Ni4Au2Si7 [C2/m], r²SCAN geometry, b < c < a setting / HSE06 / product of bulk resistivity and electron mean free path ρ0λ (constant λ, conductivity averaged over directions) 24.7 ×10⁻¹⁶ Ω m²
low quartz (silica), C substituting for O, most stable geometry for each charge state / HSE06 (remark: not checked against measurements) / ΔEf (q = -2, EF = E_VBM) at a hydrostatic volume change ΔV/V0 = -1.5% 11 meV / ΔEf (q = -2, EF = E_VBM) at a hydrostatic volume change ΔV/V0 = +1.5% -11 meV / formation energy at -2% (001) biaxial strain relative to the unstrained crystal, charge state -2, Fermi level at the valence band maximum 29 meV / formation energy at +2% (001) biaxial strain relative to the unstrained crystal, charge state -2, Fermi level at the valence band maximum -47 meV / change in defect formation energy at -1% strain under uniaxial stress along [100] for charge state -2, most favorable orientation, Fermi level at the VBM -19 meV / change in defect formation energy at +1% strain under uniaxial stress along [100] for charge state -2, most favorable orientation, Fermi level at the VBM -52 meV
InGaZnO4 in a low-density amorphous state at 5.24 g/cm³, O atom (bonded to 1 In and 3 Zn; to 3 Zn without the defect; 3.25 Å from the defect) at interstitial H (charge -1; as a hydroxyl; nearest metals Zn at 2.4 Å, Ga at 2.6 Å, In at 2.6 Å, In at 2.7 Å and Ga at 2.9 Å) / HSE06 on r²SCAN geometries (remark: such values missed their lab check; a learned potential made the glass; metals trap two of the electrons, and in HSE06 such forms are almost never as stable as charge +1) / ¹⁷O quadrupolar coupling constant C_Q 1.16 MHz
regular Hf-O bond near the a-HfO2/a-In2O3 interface, 2.0 Å into the amorphous HfO2 from interface 1, total charge 0, reaction: Hf-O + H2O → Hf-OH + H-O / HISS (remark: one path at one site in one model; the bonds that change differ from those named; may include a change elsewhere in the stack; not checked against measurements) / IS energy referenced to the separated reactants, neutral site and gas-phase H2O -0.14 eV / transition-state energy relative to the isolated neutral site and gas-phase H2O 1.39 eV / ΔEFS vs. neutral site + H2O(g) -0.09 eV
the gas-phase reaction SiH3(OCH2CF3) → SiH3 + OCH2CF3 / PBE0-D3(BJ) (remark: not checked against measurements) / bond dissociation enthalpy (BDE) at 298 K 435.2 kJ/mol / ΔS of reaction at T = 298 K and p = 1 bar 166 J/(mol K)
Ta in place of Hf paired with N in place of O at the 180° domain wall on (010) in polar orthorhombic (Pca21) HfO2, Pbca-type DW (tetragonal-mode reversal, no polar-layer shift), charge state 0, complex at (0, 0, 0) and (0.25, -0.25, -0.25) of the nonpolar parent, 3-coordinate O site, 53 Å² of DW per complex / r²SCAN+rVV10 / d_min(N) in the preferred domain 1.91 Å / Bader charge of N in its preferred domain -1.61 e
H-terminated Si0.75Ge0.25(001)-(2×1) apart from the reaction site, pseudomorphically strained to Si (−1.0%), reaction SiHCl3(g) → SiHCl2* + Cl* (dissociative adsorption; SiHCl2 goes to the Ge atom and Cl to the Si atom) at the two atoms of one dimer (bare Si and bare Ge), 2.36 nm² surface cell / HSE06-D3(BJ)//r²SCAN+rVV10 (remark: not checked against measurements; one random arrangement of the alloy) / adsorption energy before reaction (negative if bound) -0.54 eV / reaction energy ΔE, separated reactants → product -2.38 eV
amorphous Si3N4 with 4.3 NH2 and 4.3 NH per nm², reaction N-H* + Ru(chd)(CO)3 → N-Ru(CO)3(chd·H)* (Ru(chd)(CO)3 = tricarbonyl(1,3-cyclohexadiene)ruthenium), 1.16 nm² cell / r²SCAN+rVV10 (remark: this method missed its lab check on barriers; a lower path may exist; its edge-sharing tetrahedra may be unusually reactive; one patch of a glass that a learned potential made; the slab has a lower form) / transition-state energy relative to the adsorbed state 2.34 eV / apparent activation energy relative to the separated reactants 1.54 eV
gaseous Ba(NMe2)2 / PBE0-D3(BJ) / magnitude of the dipole moment 5.47 D / highest occupied molecular orbital eigenvalue, ε_HOMO -4.59 eV / calculated H-L gap 3.42 eV / E_ZPE 415.5 kJ/mol / standard molar entropy S°_m(298 K) 446 J/(mol K) / wavenumber of the strongest IR-active mode in the harmonic approximation 2905 cm^-1
Ga2O3 with an amorphous structure, O atom (bonded to 4 Ga; 3.08 Å from the defect) at an O vacancy holding two H (charge +2; as one H on metal and a hydroxyl; the missing O was bonded to 3 Ga; nearest metals Ga at 1.8 Å, Ga at 1.9 Å, Ga at 2.2 Å, Ga at 2.8 Å and Ga at 2.9 Å) / HSE06 on r²SCAN geometries (remark: such values missed their lab check; a learned potential made the glass) / ¹⁷O quadrupolar coupling constant C_Q -2.11 MHz
In-Ga-Zn oxide (amorphous, 2:1:1 metal atomic ratio), O atom (bonded to 3 In and 1 Zn at 2.01 to 2.27 Å), sample 4, generated by quenching, no defect introduced / r2SCAN (remark: such values missed their lab check; a learned potential made the glass) / ¹⁷O quadrupolar coupling constant C_Q 1.21 MHz / quadrupole asymmetry parameter η 0.86
GaP (gallium phosphide), complex formed by a Ga vacancy and a P vacancy, charge +2, spin 1, about Cs symmetry, nucleus: Ga with 4 P at 2.35 to 2.37 Å, 2.35 Å from the atom with the most spin / HSE06 (remark: the isotropic part lacks core polarization) / A_iso(⁶⁹Ga) -25.7 MHz / ⁶⁹Ga anisotropic hyperfine parameter b (A∥ = a + 2b) 1.04 MHz
reaction AlH2(iPr-amd)* → AlH(iPr-amd)* + H* on Cu(111), iPr-amd: N,N'-diisopropylacetamidinate / harmonic transition-state theory on RPBE//rev-vdW-DF2 / log10 of the forward rate coefficient in s⁻¹ at 200 °C 12.6 / log10 of the forward rate coefficient in s⁻¹ at 300 °C 12.7 / log10 of the forward rate coefficient in s⁻¹ at 400 °C 12.8 / log10 kb (s⁻¹ per site, unit coverages) at 300 °C 11.4 / log10 of the reactive sticking coefficient at 300 °C -1.5
dissociation of adsorbed CH3NH2 into adsorbed CH3NH and H on Mo/N-terminated β-Mo2N(001) / harmonic transition-state theory on RPBE//rev-vdW-DF2 / log10 of the forward rate coefficient in s⁻¹ at 200 °C 2.2 / log10 of the forward rate coefficient in s⁻¹ at 300 °C 4.1 / log10 of the forward rate coefficient in s⁻¹ at 400 °C 5.4 / log10 kb (s⁻¹ per site, unit coverages) at 300 °C 2.8 / log10 of the reactive sticking coefficient at 300 °C -6.9
O2 on clean RuAl(110), non-dissociative adsorption, θ = 1.00 nm⁻² / vdW-DF2 (remark: the same calculation in r2SCAN+rVV10 missed its lab check; at best metastable, as a reacted form is lower in r2SCAN+rVV10) / adsorption energy (negative if bound) -2.08 eV
SiH3N(CH3)2 adsorbed on the Si-terminated C54 TiSi2(111) surface / r²SCAN+rVV10//rev-vdW-DF2 (remark: the same calculation in rev-vdW-DF2 missed its lab check; some starts fell apart, so it may be short-lived) / adsorption energy E_ads (negative = bound) -1.10 eV / formation energy with CH4(g), NH3(g), SiH4(g) and H2(g) as reference species 0.75 eV
Nb [Im-3m], (6 5 -1) surface, unreconstructed, vicinal to (110) / PBEsol (remark: not checked against measurements) / γ_surf 2.44 J/m^2
a free-standing (100) film of 8 cation layers cut from tetragonal (P42/nmc) HfO2, indexed on a 3.6 × 3.6 × 5.2 Å cell, in-plane lattice relaxed, with areas as cut, bare / r²SCAN+rVV10 (remark: not checked against measurements; the film left that phase as it relaxed, and what it became depends on the search) / mean Bader charge of the cations in cation layer 1, counted inward from the surface and averaged over the two faces 2.61 e / mean Bader charge of the cations in cation layer 2, counted inward from the surface and averaged over the two faces 2.62 e / mean Bader charge of the cations in cation layer 3, counted inward from the surface and averaged over the two faces 2.63 e / mean Bader charge of the cations in cation layer 4, counted inward from the surface and averaged over the two faces 2.64 e
gas-phase reaction Mn(SiH3)(CO)5 → Mn(CO)5 + SiH3 / a collision-limit estimate on PBE0-D3(BJ) (remark: not checked against measurements) / log10 of an upper bound on the high-pressure rate constant in s⁻¹ at 200 °C -9.3 / log10 of an upper bound on the high-pressure rate constant in s⁻¹ at 300 °C -4.6 / log10 of an upper bound on the high-pressure rate constant in s⁻¹ at 400 °C -1.2
hydrogen-passivated germanium (110) surface outside the reaction site, reaction Sb(CH3)3(g) → Sb(CH3)2* + CH3* (dissociative adsorption) at two bonded surface atoms (bare Ge and bare Ge), 1.36 nm² surface cell / r²SCAN+rVV10 / d_Sb-Ge (new bond, final state) 2.68 Å / d_C-Ge (new bond, final state) 1.97 Å
H abstraction from adsorbed SiH3OC(CH3)(CHC(CH3)(O)), giving SiH2OC(CH3)(CHC(CH3)(O))* + H*, on Rh(211) / harmonic transition-state theory on rev-vdW-DF2 (remark: this method missed its lab check on barriers; a lower, chelated state may have been missed; it probably has a faster way to split; the saddle is mainly another motion than the bond's breaking) / log10 of the forward rate coefficient in s⁻¹ at 200 °C 11.9 / log10 of the forward rate coefficient in s⁻¹ at 300 °C 12.0 / log10 of the forward rate coefficient in s⁻¹ at 400 °C 12.2
B2 TiRh [Pm-3m], r2SCAN lattice parameters and atomic positions / HSE06 (remark: the lattice has imaginary phonons at 295 K in one or more functionals) / average Fermi velocity 4.97 ×10⁵ m/s
a Mo vacancy in a stack of amorphous Al2O3 between Mo(110) electrodes, in the electrode's outer plane at interface 1, at a site bonded to 3 Al + 10 Mo, 8.9×10¹³ per cm² / PBEsol (remark: one site in one model; the defect moves or rebonds away from this site; includes a wider rearrangement of the stack; not checked against measurements) / formation energy at the electrode's Fermi level (against bcc Mo) 1.05 eV
TiAl3 (titanium trialuminide) [I4/mmm], In diffusion via vacancies, substitutional on the Al site, paired with V_Al / r2SCAN / net Bader charge of the In atom in the transition state -1.03 e / transition-state indium magnetic moment 0.0 μB / relaxation volume ΔV_rel at the transition state 5.3 Å³ / shortest In-Al interatomic distance at the saddle point 2.75 Å / shortest In-Ti interatomic distance at the saddle point 2.87 Å
rutile-type TiO2 with 2 substitutional Al on the Ti sublattice and 1 vacancy on the O sublattice per 16-formula-unit cell, lowest-energy config. found, fully strained (101) epi film on IrO2, SG P1 / PBEsol (remark: not checked against measurements; the rutile cell can't hold a distortion that may lower it; functionals give different space groups; for one orientation of the dopants) / lowest zone-centre optical mode frequency (47-atom cell, LO–TO splitting neglected) 50 cm^-1 / maximum optical phonon frequency at Γ (47-atom cell, LO–TO splitting neglected) 888 cm^-1
amorphous Ta2O5, reaction Ta-O + NH3 → Ta-NH2 + H-O of one molecule with one Ta-O bond, at one 2.02 Å bond picked as typical, with the attacked Ta bonded to 6 O, and the leaving O to 2 Ta at an angle of 167° to the bond / r²SCAN on r²SCAN+rVV10 geometries (remark: barely checked against measurements; a learned potential made the glass; other bonds change too; probably about 0.2 eV too low, to judge by coupled cluster on molecules; the search is unsure in glasses with a metal; includes the molecule's move from another atom, where it may react more easily; the attacked bond doesn't fully break; a higher saddle may lie on the way) / activation energy Ea from the lowest-energy pre-reaction state at the bond 2.67 eV
Ru [P63/mmc], Ru divacancy / PBEsol + transition-state theory with r²SCAN vibrations (remark: the same calculation in r2SCAN missed its lab check on diffusion in compounds, but not in pure metals) / base-10 logarithm of the point-defect diffusivity (cm²/s) at 300 °C for migration within the basal plane -14.5
bare amorphous Al2O3, Cl atom (bonded to Al of the surface; one of 2 alike) of reacted SiCl4 (split into Cl2Si (on O) and 2 × Cl (on Al)), coverage 0.90 per nm² / r²SCAN ΔSCF on r²SCAN+rVV10 geometries (remark: not checked against measurements; one small patch, and a learned potential made the glass; other products may be lower) / Cl 2p3/2 core-level shift (CLS) from the line of Cl bound to Si in gas-phase SiCl4 -2.26 eV / Cl 2p3/2 initial-state shift vs. Si-bound Cl in SiCl4(g) -1.23 eV / core-hole screening part of the Cl 2p3/2 CLS relative to Cl bonded to Si in an isolated SiCl4 molecule -1.03 eV
AlMe3 adsorbed on GaN(0001), with three F for every four top Ga atoms, coverage 0.95 per nm², reacted: split into AlC2H6 (on F and Ga) and CH3 (on Ga), 1 Al-C bond opened / r²SCAN+rVV10 (remark: not checked against measurements; the slab has an unscreened polarization field; counts from the monomer, though the vapour can be largely dimers; other products may be lower) / reactive chemisorption energy, gas-phase reference (negative = exothermic) -4.74 eV
In-Ga-Zn oxide (amorphous, 2:1:2 metal atomic ratio), O atom (bonded to 1 Ga and 2 Zn; to 1 Ga and 3 Zn without the defect; 2.88 Å from the defect) at an O vacancy (charge +2; the missing O was bonded to 1 In and 2 Ga; nearest metals Ga at 2.6 Å, In at 2.7 Å, Ga at 2.8 Å, Zn at 3.3 Å and Ga at 3.3 Å) / r2SCAN (remark: such values missed their lab check; a learned potential made the glass) / ¹⁷O quadrupolar coupling constant C_Q -2.82 MHz / quadrupole asymmetry parameter η 0.40
HfO2 with the monoclinic P21/c structure, Mg acceptors on 3.12% of the cation sublattice, O-site vacancies (1.56%) providing charge compensation, lattice-matched to the polar phase's (111) plane under 0% biaxial strain, own minimum-energy orientation, cation disorder from a single Hf31MgO63 SQS / HSE06 on r²SCAN+rVV10 geometries (remark: not checked against measurements; the monoclinic phase is strongly distorted) / highest occupied electronic level measured from that of the polar Pca2_1 film, with energies lined up at the anions -0.08 eV / E_CBM − E_CBM(polar Pca21 film), aligned at the anions 0.16 eV
CdS (cadmium sulfide) [P6_3mc], 1/3[2-1-10](0001) slip, on the shuffle plane / PBEsol on r²SCAN geometries (remark: not checked against measurements) / unstable stacking-fault energy, relaxed only along the normal 547 mJ/m²